* dissociative electron attachment to gas-phase MoF(NH<sub>2</sub>) forming NH<sub>2</sub>⁻ and MoF: ωB97M-V//ωB97X-D3(BJ) (remark: not checked against measurements) minimum energy thermochemically required for the reaction at 0 K 2.81 eV
* thermal ALD of Al3Sc on Al/Sc-terminated Al3Sc(111) from Sc(MeCp)3, then Al(CH3)2Cl, then H2, doses: 10 Pa for 2 s then 100 Pa for 10 s then 100 Pa for 10 s, with 5 s purges: a mean-field microkinetic model on RPBE//rev-vdW-DF2 (worse than guessing on published processes) (remark: this model missed its lab check; growth from the precursor alone may be false; the precursor already loosens a ligand as it lands; the model has no sink for the precursor's carbon, so any that stays limits growth; the cycles deposit an excess of the co-reactant's metal, with solid C favoured; the co-reactant alone keeps depositing its own metal) net Al gain per ALD cycle at a substrate temperature of 400 °C 52 atoms/nm², net Sc gain per ALD cycle at a substrate temperature of 400 °C 0.00 atoms/nm²
* a-In-Ga-O (cation ratio In:Ga = 1:2), O atom (bonded to 3 Ga; 3.87 Å from the defect) at interstitial H (charge -1; as H on metal; nearest metals Ga at 1.5 Å, Ga at 2.1 Å, In at 2.8 Å, Ga at 2.8 Å and In at 2.9 Å): r2SCAN (remark: such values missed their lab check; a learned potential made the glass; usually not the lowest form at this charge) ¹⁷O quadrupolar coupling constant C_Q 5.63 MHz, electric-field-gradient (EFG) asymmetry η 0.66
* *CH<sub>3</sub>CH<sub>2</sub>CH<sub>2</sub>CH<sub>2</sub> → *CH<sub>3</sub>CH<sub>2</sub>CH<sub>2</sub>CH + *H over Ru(0001): rev-vdW-DF2 (remark: not checked against measurements) reaction energy for separately adsorbed reactants and products -0.42 eV
* amorphous Si3N4 with 4.3 NH2 and 4.3 NH per nm², reaction [C5H7O2]* + HfCp2Cl2 → Cl* + [C5H7O2]Hf(C5H5)2Cl (HfCp2Cl2 = dichlorobis(cyclopentadienyl)hafnium) at a full inhibitor layer of acetylacetone (enol) (bound by Hacac + NH2* → C5H7O2* + NH3; 3.4 per nm²), less one molecule per cell,, 1.16 nm² cell: optB88-vdW//r2SCAN+rVV10 (remark: not checked against measurements; its edge-sharing tetrahedra may be unusually reactive; one patch of a glass that a learned potential made; the slab has a lower form) reaction energy between isolated reactants and isolated products 0.89 eV
* clean (010)-oriented NiSi surface (Pnma convention, b shorter than a and c), Br atom (bonded to Si of the surface) of adsorbed atomic Br, surface concentration Γ = 0.89 nm⁻²: PBEsol ΔSCF on r2SCAN+rVV10 geometries (remark: its lab check passed, but had no case like this; the thin slab distorts; the surface is metastable, as it has a lower form) Br 3d5/2 core-level binding energy (CLBE, Fermi-level reference, aligned to one measured peak) 68.87 eV
* tetragonal (P42/nmc) HfO2 with Ce on 12.5% of the cation sites, clamped to the polar phase's (111) plane at 0% biaxial strain, in its own lowest orientation, one quasi-random Hf28Ce4O64 cell: LDA (remark: not checked against measurements; the tetragonal cell is distorted, and is tetragonal only on average) min(a<sub>pc</sub>, b<sub>pc</sub>, c<sub>pc</sub>) 5.069 Å, pseudocubic lattice parameter b<sub>pc</sub>, with a<sub>pc</sub> ≤ b<sub>pc</sub> ≤ c<sub>pc</sub> 5.085 Å, maximum pseudocubic lattice parameter 5.135 Å
* O-vacancy defect near the interface of an amorphous La<sub>2</sub>O<sub>3</sub> film on amorphous SiO<sub>2</sub>, 1.8 Å into the amorphous La2O3 from interface 1, total charge +1, reaction: H in the O vacancy → the vacancy + H on a nearby anion: HISS + transition-state theory with a kT/h prefactor (remark: one path at one site in one model; not checked against measurements) log10(k<sub>forward</sub> [s⁻¹]), ZPE included, at 125 °C -20.5, log10(k<sub>forward</sub> [s⁻¹]), ZPE included, at 400 °C -6.6, base-10 logarithm of the reverse rate constant (s⁻¹) including zero-point energy at 125 °C 8.4, base-10 logarithm of the reverse rate constant (s⁻¹) including zero-point energy at 400 °C 10.5
* GeO<sub>2</sub> (amorphous), reaction Ge-O + H2 → Ge-H + H-O of one molecule with one Ge-O bond, attack on Ge bonded to 4 O, cleaving one typical 1.74 Å bond to O that bridges 2 Ge at 126°: r2SCAN+rVV10 (remark: barely checked against measurements; a learned potential made the glass; probably about 0.2 eV too low, to judge by coupled cluster on molecules; reducing the cations instead may be far more favourable) transition state energy E<sub>TS</sub> (referenced to the free gas and pristine glass) 2.06 eV, reaction barrier measured from the molecule's most stable state beside the bond 2.15 eV
* loss of one O atom from adsorbed CO<sub>2</sub> to the surface, forming CO* and O*, on Si-terminated Mo<sub>5</sub>Si<sub>3</sub>(110): RPBE//rev-vdW-DF2 (remark: not checked against measurements) reaction energy for separately adsorbed reactants and products -1.48 eV
* Ca/Sn co-substituted wurtzite GaN with cation-site fractions of 8.33% Ca and 8.33% Sn, σ = 0, monodomain, single SQS configuration, Ga<sub>40</sub>Ca<sub>4</sub>Sn<sub>4</sub>N<sub>48</sub>: r2SCAN (remark: the same calculation in r2SCAN+rVV10 missed its lab check) piezoelectric strain constant d<sub>33</sub> 4.4 pm/V, piezoelectric strain constant d<sub>31</sub> -2.0 pm/V, piezoelectric strain constant d<sub>15</sub> -4.1 pm/V, d<sub>33</sub>,f of a substrate-clamped film along the c axis 3.06 pm/V
* cubic BAs [#216], Sb<sub>B</sub>, q = +1, S = 1/2, no scattering by free electrons or holes: HSE06 (partly with r2SCAN force constants) + T-matrix and Boltzmann transport (remark: the same calculation in r2SCAN missed its lab check on dopants that give free carriers; leaves out scattering by the defect's spin or reorientation; from a small supercell, whose images affect the defect strongly) lattice thermal conductivity at 300 K for a defect concentration of 1 × 10¹⁷ cm⁻³ 1580 W/m-K, phonon thermal conductivity at 300 K and a defect density of 1 × 10¹⁸ cm⁻³ 1300 W/m-K, κ<sub>L</sub> at 300 K with 1 × 10¹⁹ defects/cm³ 529 W/m-K, lattice heat conductivity for 1 × 10²⁰ defects per cubic centimetre at 300 K 116 W/m-K
* titanium silicide (TiSi) [#62], freestanding [001]-oriented nanowire, 0.82 nm in diameter,, 18-atom Ti<sub>9</sub>Si<sub>9</sub> repeat unit, axial transport at 300 K, atomic-sphere projection: r2SCAN (remark: magnetic here, unlike the bulk, perhaps spuriously; very sensitive to the Fermi level; a lower magnetic state may have been missed) proportion of the total ballistic conductance G<sub>bal</sub> on atoms with reduced coordination 91.0 %
* reaction [SbF(OH)<sub>2</sub>(H<sub>2</sub>O)](aq) ⇌ [SbF(OH)<sub>3</sub>]⁻(aq) + H⁺(aq): PBE0-D3(BJ)/SMD//B3LYP-D4 with no outer waters and a literature proton hydration energy (remark: the same calculation in ωB97M-V/SMD missed its lab check; the method's mean absolute error on like measurements is 4.1 log units) acidity constant pK_a at 25 °C 11.0
* amorphous InGaZnO4 of low density (5.24 g/cm³), Ga atom (bonded to 5 O at 1.84 to 2.08 Å), defect-free, quenched sample 4: HSE06 on r2SCAN geometries (remark: such values missed their lab check; a learned potential made the glass) nuclear quadrupole coupling constant C_Q of ⁷¹Ga 11.5 MHz
* hydroxylated monoclinic HfO<sub>2</sub>(-111) with 2.3 × 10¹⁴ terminal and 2.3 × 10¹⁴ bridging OH cm⁻², after adsorbing 1.5 × 10¹⁴ HF cm⁻², reaction HF(g) → HF(surface, split or whole), 1.31 nm² slab cell: RPA@PBEsol//r2SCAN+rVV10 (remark: not checked against measurements) mean ΔE<sub>rxn</sub> from zero up to this coverage -1.70 eV
* low-cristobalite SiO<sub>2</sub>(101) carrying 4.9 single (Q³) SiOH groups per 100 Å², reaction O-WF5* + H → O-WF4* + HF (ligand's removal by a hydrogen atom; following O-H* + WF6 → O-WF5* + HF; the grafted W is bonded to one O of the surface), A<sub>cell</sub> = 1.63 nm²: r2SCAN+rVV10 (remark: not checked against measurements) reaction energy with reactants and products at infinite separation -0.92 eV, ΔE from infinitely separated reactants to infinitely separated products for the best of the sites tested -1.08 eV, energy change on going from infinitely separated reactants to surface-bound products, before any desorb -1.07 eV, gaseous product desorption energy 0.16 eV
* 5-atom Al cluster on TiN(111) terminated by a complete O layer at the positions of the next N layer, most favorable stacked or standing-up configuration: r2SCAN+rVV10 (remark: an idealized termination) closest Al···Al contact within the cluster 2.58 Å, shortest interatomic distance to O in the surface 1.85 Å, Q<sub>Bader</sub> of the cluster 5.64 e, m<sub>s</sub> of the cluster (Hirshfeld, net) 0.8 Bohr magnetons, energy to detach the cluster from the support with its shape held frozen (positive if bound) 9.89 eV
* aqueous Si–H cleavage reaction between HF and Si(OSiH<sub>3</sub>)(SiH<sub>3</sub>)<sub>2</sub>-H (a molecular model of the native oxide layer on Si), 3 additional explicit H₂O, etchant at 1 mol L⁻¹, associative reaction path: ωB97M-V/SMD//B3LYP-D4 (remark: this method missed its lab check) Gibbs energy of activation at 25 °C taken as the largest increase from the reactants or any preceding minimum 71.5 kJ mol⁻¹, log10 k (Eyring, per bond, k in s⁻¹, 25 °C, 1 M etchant) 0.3, log_10 of the per-bond second-order Eyring rate constant (M⁻¹ s⁻¹) at 25 °C in the dilute limit 0.3
* amorphous In-Ga-Zn oxide (In:Ga:Zn = 1:1:2), O atom (bonded to 1 In, 1 Ga and 1 Zn; 3.56 Å from the defect) at interstitial H (charge -1; as a hydroxyl; nearest metals In at 2.5 Å, In at 2.6 Å, Zn at 2.6 Å, Zn at 2.8 Å and In at 2.9 Å): r2SCAN (remark: not checked against measurements; a learned potential made the glass; metals trap two of the electrons, and in HSE06 such forms are almost never as stable as charge +1; without the cell's charged background, about 0.2 eV higher per unit of positive charge; with the core hole its sign may differ) O 1s XPS binding energy shift (initial-state approximation) referenced to the mean of all O sites in the defect-free film -0.26 eV, initial-state chemical shift of the O 1s XPS binding energy from the same atom's defect-free value -0.05 eV
* diamond cubic Si [Fd-3m], C on Si's site next to Zn on Si's site, charge -1, spin 1/2, about Cs symmetry, nucleus: Si with 3 Si at 2.34 to 2.36 Å and 1 Zn at 2.42 Å, 3.78 Å from the atom with the most spin: HSE06 spin density integrated over the atom's Voronoi cell 0.006 electrons, s contribution to the site's PAW-sphere spin magnetisation -0.001 electrons, atomic d spin population ρ<sub>d</sub> (PAW sphere) 0.002 electrons
* near-interfacial nitrogen vacancy in the Si<sub>4</sub>O<sub>5</sub>N<sub>2</sub>/Si(001) system, d = 1.0 Å into a-Si<sub>4</sub>O<sub>5</sub>N<sub>2</sub> from interface 2, 3 Si nearest neighbors, E<sub>F</sub> − E<sub>V</sub>(Si) = 0, N<sub>2</sub>-molecule chemical potential: r2SCAN (remark: one site in one model; the defect moves or rebonds away from this site; not checked against measurements) defect formation energy E<sub>f</sub> for q = +1 3.25 eV, defect formation energy E<sub>f</sub> for q = 0 3.46 eV, defect formation energy E<sub>f</sub> for q = -1 4.45 eV
* Si(OSiH<sub>3</sub>)<sub>2</sub>(OH)-OSiH<sub>3</sub> + NH<sub>4</sub>⁺/F⁻ (aqueous Si–O cleavage, SiO<sub>2</sub> cluster model), extra explicit H2O: 3, etchant: 1 mol/L, preassociated, mechanism: associative: ωB97M-V/SMD//B3LYP-D4 (remark: this method missed its lab check) Gibbs energy of activation at 25 °C taken as the largest increase from the reactants or any preceding minimum 70.2 kJ mol⁻¹, base-10 logarithm of the per-bond Eyring rate in s⁻¹ at 25 °C and a pre-associated etchant concentration of 1 mol L⁻¹ 0.5
* titanium aluminum carbide (Ti<sub>3</sub>AlC) [#221], cell and coordinates from the r²SCAN meta-GGA: HSE06 (remark: the lattice has imaginary phonons at 295 K in one or more functionals) G/A (ballistic) across (001) 0.472 ×10¹⁵ S/m², G/A (ballistic) across (110) 0.434 ×10¹⁵ S/m², G/A (ballistic) across (111) 0.434 ×10¹⁵ S/m²